Sr₄N₂BrCl in P2/m; r2SCAN; E_f: -1.59 eV per atom
Rb₃PS₄ in Pnma; r2SCAN+rVV10; mean Rb Bader volume: 28.0 Å3; mean P Bader volume: 10.2 Å3; mean S Bader volume: 34.6 Å3